Calculated properties

amorphous oxide with a metal composition of In:Ga:Zn = 2:2:1, O atom (bonded to 2 In and 1 Ga at 1.86 to 2.12 Å), pristine, quenched model 1 | LAK on r²SCAN geometries (remark: such values missed their lab check; a learned potential made the glass) | C_Q(¹⁷O) 5.17 MHz
uncoated Cu2O(111) substrate, ordered monolayer of the thiol C11H24S (R-SH → RS* + H*, R = undecyl, H* on a surface anion) | optB88-vdW on rev-vdW-DF2 geometries (remark: this kind of calculation missed its lab check; a non-stoichiometric surface may be more stable; at one density or more, the molecules pull a cation off the surface, and may etch it; at one density or more, includes a rearrangement of the surface) | grafting density σ with the lower energy per molecule (tested at 3.23 and 4.84) 4.84 molecules/nm²
gaseous WClBr, name: bromochlorotungsten | binary-encounter-Bethe (BEB) theory on Hartree-Fock orbitals with an ωB97M-V threshold (remark: not checked against measurements; Hartree-Fock's electronic state may differ from DFT's; a ground state's spin is unsure) | maximum total electron ionization cross section σ_max 12.1 Å² | energy of the electron-impact ionisation cross-section maximum 66 eV
4H-carborundum, Cu_C, 4H structure, k site of the C sublattice, charge state 0, 2S = 3, n_def = 1e20 cm⁻³ | PBEsol (partly with r²SCAN force constants) + T-matrix and Boltzmann transport (remark: the same calculation in r2SCAN missed its lab check; leaves out scattering by the defect's spin or reorientation; from a small supercell, whose images affect the defect strongly) | κL (⊥ c, 300 K) 163 W m⁻¹ K⁻¹ | κL ∥ c at 300 K 146 W m⁻¹ K⁻¹
a free-standing (100) film of 2 cation layers cut from polar orthorhombic (Pca21) HfO2, polar axis c, bare | r²SCAN on r²SCAN+rVV10 geometries (remark: not checked against measurements; the film left that phase as it relaxed, and what it became depends on the search) | surface excess energy per unit area relative to the parent crystal, averaged over both sides 1.475 J/m² | excess energy over the monoclinic bulk crystal (space group P21/c) 1224.8 meV per cation | absolute electrostatic potential energy difference between the vacuum regions on either side of the slab 0.00 eV
otherwise H-covered Si(110), reaction Si3H8(g) → Si2H5* + SiH3* (dissociative adsorption) at two bonded surface atoms (bare Si and bare Si), 1.25 nm² cell | transition-state theory on HSE06-D3(BJ)//r²SCAN+rVV10 (remark: r2SCAN+rVV10 missed its lab check on barriers; a lower path may exist) | log₁₀ of the rate of crossing the barrier from the gas, per free site, in s⁻¹, at p = 1 Torr and T = 400 °C 2.9 | log₁₀ of the rate of crossing the barrier from the gas, per free site, in s⁻¹, at p = 1 Torr and T = 600 °C 2.4 | log₁₀ of the rate of crossing the barrier from the gas, per free site, in s⁻¹, at p = 1 Torr and T = 800 °C 2.0 | log₁₀ of the rate of crossing the barrier from the gas, per free site, in s⁻¹, at p = 1 Torr and T = 1000 °C 1.9 | log₁₀ of the first-order rate constant for reaction from the adsorbed state, in s⁻¹, at 400 °C 9.5 | log₁₀ of the first-order rate constant for reaction from the adsorbed state, in s⁻¹, at 600 °C 10.1
m-zirconium oxide, H_i-O_i complex, defect charge -1, C1 point symmetry | r2SCAN | H···O distance from the defect H atom to the nearest acceptor it points toward 1.949 angstrom | O–H bond length at the defect 0.964 angstrom | total spin magnetic moment 0 μ_B
V_O with added H near the a-SiO2/a-InGaZnO4 interface, a-SiO2 side of interface 1, d = 5.6 Å | r2SCAN (remark: one site in one model; the passivant doesn't stay bonded at the defect; binding against interstitial H probably comes from the glass's unlike sites, not an attraction; an unsure charge correction; its depth differs with its charge; not checked against measurements) | binding energy of H relative to interstitial H at 4.1 Å into the amorphous SiO2, positive for bound, EF at the a-InGaZnO4 midgap 0.78 eV
am-InGaZnO4, Zn atom (neighbours O at 1.93, 2.06, 2.07, 2.17 and 2.22 Å; nearest metal Zn at 2.66 Å), pristine, quenched model 8 | r2SCAN (remark: not checked against measurements; a learned potential made the glass) | initial-state Zn 1s core-level shift (CLS) from the mean Zn binding energy in the defect-free film -0.02 eV
alpha-quartz silicon dioxide, Ga_Si-N_O complex, charge 0, spin 1, about C1 symmetry, nucleus: Si with 3 O at 1.59 Å and 1 N at 1.77 Å, 1.77 Å from the atom with the most spin | HSE06 (remark: the isotropic part lacks core polarization) | eigenvalue of A(²⁹Si) closest to zero 24.9 MHz | middle principal silicon-29 HFC value by magnitude 27.3 MHz | ²⁹Si principal hyperfine coupling constant of largest magnitude 27.4 MHz
zirconium disilicide (Cmcm), (011) facet, outer planes as cut: Zr/Si/Si/Zr at depths of 0.0/0.2/0.6/0.8 Å, axes: 3.7 × 14.8 × 3.7 Å | rev-vdW-DF2 (remark: not checked against measurements) | vacuum work function 3.94 eV; vs experiment: ZrSi2 (Cmcm): work function = 3.95 eV
amorphous In-Ga-Zn oxide (In:Ga:Zn = 1:3:6), In atom (neighbours O at 2.04, 2.09, 2.13, 2.16 and 2.21 Å; nearest metal Ga at 2.99 Å; 4.52 Å from the defect) at an O vacancy (charge +1; the missing O was bonded to 4 Zn; nearest metals Zn at 1.8 Å, Zn at 2.1 Å, Zn at 2.7 Å, Zn at 2.8 Å and Ga at 3.5 Å) | HSE06 on r²SCAN geometries (remark: not checked against measurements; a learned potential made the glass; this method's Ga and In couplings were 30 to 70% too small in two measured radicals; the isotropic part lacks core polarization; this form is never the stable one in HSE06) | isotropic hyperfine interaction with the indium-115 nucleus 102 MHz | ¹¹⁵In hyperfine interaction along the principal axis of weakest coupling 99.0 MHz | principal value of A(¹¹⁵In) with the second-largest magnitude 99.0 MHz | strongest principal hyperfine coupling to the indium-115 nucleus 109 MHz
clean (110) surface of molybdenum, reaction Hf(NMe2)4 → C8H23HfN4* + H* (by C-H scission; Hf(NMe2)4 = tetrakis(dimethylamido)hafnium) at a full inhibitor layer of acetic acid (bound by AcOH → C2H3O* + O* + ½ H2; 3.9 per nm²), less one molecule per cell,, A = 1.54 nm² per cell | r²SCAN+rVV10 (remark: not checked against measurements) | E(adsorbed products) − E(separated reactants) -2.67 eV
the reaction CH3OH* + O* → CH3O* + OH* on W(110) | harmonic transition-state theory on rev-vdW-DF2 (remark: this method missed its lab check on barriers) | log10 of the reverse rate constant in s⁻¹ at 300 °C, per site at unit coverages 9.4
amorphous Si3N4, surface groups: 4.3 NH2/nm² + 4.3 NH/nm², reaction Hf(NMe2)4 → HfC8H24N4* (in which the surface's N-Si bond parts; Hf(NMe2)4 = tetrakis(dimethylamido)hafnium), cell footprint 1.16 nm², gas pressure set to 10 Pa | transition-state theory on optB88-vdW//r²SCAN+rVV10 (remark: r2SCAN+rVV10 missed its lab check on sticking probabilities; its edge-sharing tetrahedra may be unusually reactive; one patch of a glass that a learned potential made; other bonds change too; the adsorbed molecule has a nearly broken bond; the slab has a lower form; with estimated vibrations) | common logarithm of the net per-site reaction rate in s⁻¹ at 150 °C, competition from other reactions ignored -7.1 | common logarithm of the net per-site reaction rate in s⁻¹ at 250 °C, competition from other reactions ignored -7.0 | common logarithm of the net per-site reaction rate in s⁻¹ at 350 °C, competition from other reactions ignored -6.9 | common logarithm of the net per-site reaction rate in s⁻¹ at 450 °C, competition from other reactions ignored -6.9
Ru single atom on pristine 1T-phase PtSe2 monolayer, free-standing, activated state for permeation through the membrane | r²SCAN+rVV10 | out-of-plane distance from the centre plane of the sheet 2.22 angstrom | net atomic charge of Ru from Bader analysis 0.39 e | Ru magnetic moment (Hirshfeld) 1.11 μ_B | net spin moment 2 μ_B | shortest Ru-Se distance 2.36 angstrom | shortest Ru-Pt distance 2.67 angstrom
interstitial H in amorphous In-Ga-Zn oxide (In:Ga:Zn = 3:1:1), 168-atom sample no. 5 | r2SCAN (remark: a learned potential made the glass; the activation energy is too high, to judge by measurements) | percolation threshold energy for long-range hopping above the most stable site, charge state +1 1.31 eV
C-doped SiGe (F-43m, 7.3×10²⁰ cm⁻³, 3.12% of Si sites substituted), periodically doped ordered alloy, neutral dopants in the -43m-symmetric configuration, cell held at the pristine r2SCAN size and shape | r2SCAN (remark: not checked against measurements) | average C nearest-neighbor distance 2.113 angstrom | off-centre displacement of carbon 0.00 angstrom | mean undoped-host bond length at the substitution site 2.402 angstrom
surface reaction iPr-amd(ads) + H2O(ads) → HiPr-amd(ads) + OH(ads) on Cu(111), HiPr-amd: N,N'-diisopropylacetamidine, iPr-amd: N,N'-diisopropylacetamidinate | harmonic transition-state theory on r²SCAN+rVV10//rev-vdW-DF2 (remark: the same calculation in rev-vdW-DF2 missed its lab check on barriers) | 200 °C forward rate constant per site at unit coverages, log10(k/s⁻¹) 10.6 | 300 °C forward rate constant per site at unit coverages, log10(k/s⁻¹) 10.6 | 400 °C forward rate constant per site at unit coverages, log10(k/s⁻¹) 10.6 | log10 of the reverse rate constant in s⁻¹ at 300 °C, per site at unit coverages 10.0
gas-phase reaction [SnCl2]2 → 2 SnCl2 | PBE0-D3(BJ) | enthalpy change of dissociation at 298 K 109.7 kJ mol⁻¹ | reaction entropy at 298 K and 1 bar 167 J/(mol K)
interstitial Sn in amorphous Ta2N, relaxation started from the biggest holes in the network, averaged over sites | r2SCAN (remark: not checked against measurements; a learned potential made the glass; the glass settled further at some sites) | solution energy relative to bulk Sn 1.10 eV
adsorbed NH on the (211) surface of iridium, in-plane cell area 1.09 nm² | r²SCAN+rVV10//rev-vdW-DF2 (remark: at best metastable in rev-vdW-DF2) | adlayer formation energy per adsorbate at 12.8/nm², with gaseous NH3 and H2 as reference states 0.51 eV
tricarbonyl(2,3-dimethylbutadiene)ruthenium adsorbed on Co(0001), with a full layer of H in fcc hollows, coverage 1.19 per nm², intact | rev-vdW-DF2 (remark: not checked against measurements) | ΔE_ads (negative means binding) -0.56 eV
the aqueous oxidation of the Si-Si bond of Si(OH)3-SiH3 (a cluster model of silicon) by HO2⁻, 2 further explicit waters, etchant at 1 mol/L, multistep oxidation | ωB97M-V/SMD//B3LYP-D4 (remark: this method missed its lab check) | gas-phase electronic energy term in the Gibbs free energy barrier ΔG‡ at 25 °C 24.6 kJ mol⁻¹ | implicit solvation term in ΔG‡ (25 °C) 8.6 kJ mol⁻¹ | contribution of the zero-point energy change to the free energy of activation at 25 °C -5.7 kJ mol⁻¹ | finite-temperature enthalpy correction to the Gibbs free energy barrier (without ZPVE) at 25 °C -0.2 kJ mol⁻¹ | entropy term (-TΔS) of the free energy barrier at 25 °C 2.5 kJ mol⁻¹
*CCCCC → *CCC + *C2 on the Si-terminated (112) facet of tetragonal-phase WSi2 | harmonic transition-state theory on RPBE//rev-vdW-DF2 (remark: the surface itself rearranges) | base-10 logarithm of the forward reaction rate constant in s⁻¹ at 200 °C -5.8 | base-10 logarithm of the forward reaction rate constant in s⁻¹ at 300 °C -2.4 | base-10 logarithm of the forward reaction rate constant in s⁻¹ at 400 °C 0.0 | log10 of the reverse rate constant in s⁻¹ at 300 °C, per site at unit coverages 1.9
CH3C(C)C(CH2)(CH3)O + O → CH3C(C)C(CH)(CH3)O + OH reaction with all species adsorbed on Ru(0001) | harmonic transition-state theory on optB88-vdW//rev-vdW-DF2 (remark: the same calculation in rev-vdW-DF2 missed its lab check on barriers) | 200 °C forward rate constant per site at unit coverages, log10(k/s⁻¹) -3.3 | 300 °C forward rate constant per site at unit coverages, log10(k/s⁻¹) -0.5 | 400 °C forward rate constant per site at unit coverages, log10(k/s⁻¹) 1.6 | log10 of the reverse rate constant in s⁻¹ at 300 °C, per site at unit coverages 4.7
the gas-phase reaction Al(CH3CH2CH2CH2)(CH3)2 → Al(CH3)2 + CH3CH2CH2CH2 | r²SCAN+rVV10//PBE0-D3(BJ) (remark: not checked against measurements) | enthalpy of reaction at 298 K 302.0 kJ mol⁻¹
methyl-terminated OSG (SiCOH) with Me/Si = 1.0 (Si22C22O33H66 cell), reaction Si-CH3 + H2O → Si-OH + CH4 of one molecule with one Si-CH3 bond, scission of one 1.85 Å bond chosen for its low-lying transition state, with 2 O and 2 C around the attacked silicon and 3 H and 1 Si around the leaving carbon, whose other bonds lie 111°, 111° and 113° from it | r²SCAN on r²SCAN+rVV10 geometries (remark: barely checked against measurements; the glass is a bond-switching model; probably about 0.2 eV too low, to judge by coupled cluster on molecules) | transition-state energy relative to the gas-phase molecule and pristine glass 1.77 eV | activation energy relative to the molecule's lowest-energy state next to the bond 2.09 eV
rutile TiO2 with 1 Ti replaced by Pb and 1 oxygen vacancy in a supercell of 8 formula units, energetically most favorable arrangement found, stress-free monoclinic cell (Cm), referred to ideal rutile axes with a ≤ b | r²SCAN+rVV10 (remark: not checked against measurements; the rutile cell is partly reconstructed; undoped rutile TiO2 comes out much too soft; includes local shifts around the defects) | average polar displacement of Ti along a 0.000 angstrom | average polar displacement of Ti along b 0.000 angstrom | mean polar off-centring of titanium along the c axis 0.097 angstrom
splitting in aqueous solution, by the F⁻ anion with the NH4⁺ cation, of the Si–N bond in the Si(NH2)2(OH)-NHSiH3 cluster used to model silicon nitride, reactants plus 3 explicit H2O, preformed etchant complex conc. 1 M, associative mechanism | ωB97M-V/SMD//B3LYP-D4 (remark: this method missed its lab check; in ωB97M-V/SMD it lies below a neighboring minimum, so is no barrier from that side) | relative free energy of the second transition structure (H transfer) at 25 °C, with the sum of the isolated reactants set to zero 26.3 kJ mol⁻¹ | free energy of the H-transfer transition state TS3 relative to the isolated reactants at 25 °C -0.5 kJ mol⁻¹
amorphous oxide with a metal composition of In:Ga:Zn = 2:3:1, O atom (bonded to 1 In and 2 Ga; 3.28 Å from the defect) at an O vacancy (charge +2; the missing O was bonded to 1 In, 2 Ga and 1 Zn; nearest metals Ga at 1.9 Å, Ga at 2.2 Å, Zn at 2.3 Å, In at 2.7 Å and Ga at 3.0 Å) | r2SCAN (remark: not checked against measurements; a learned potential made the glass; without the cell's charged background, about 0.2 eV higher per unit of positive charge; with the core hole its sign may differ) | initial-state O 1s core-level shift (CLS) from the mean O binding energy in the defect-free film 0.41 eV | initial-state contribution to the O 1s binding energy shift, referenced to the same atom with no defect present 0.17 eV
amorphous TiO2 with 4.1 OH per nm², reaction C6H6N* + H2 → aniline + H* at a full inhibitor layer of aniline (bound by aniline + OH* → C6H6N* + H2O; 2.7 per nm²), 1.46 nm² cell | HSE06-D3(BJ)//r²SCAN+rVV10 (remark: r2SCAN+rVV10 missed its lab check on layers' densities and losses; one patch of a glass that a learned potential made) | ΔE‡ (from the adsorbed state) 1.15 eV | TS energy relative to separated reactants 0.98 eV | E(adsorbed products) − E(separated reactants) 0.18 eV | overall energy change of reaction from isolated reactants to isolated products 1.47 eV | energy required to desorb the gaseous product 1.29 eV